| formula | symmetry | functional | result |
|---|---|---|---|
| monoclinic Ga2S2Te | Cc, monoclinic | r2SCAN+D3(BJ) | average high-frequency dielectric constant 6.466; long-wavelength refractive index n∞ averaged over polarisation directions 2.543 |
| Au2AgIn2Sn | P-4m2 | HSE12s | B0 69 GPa |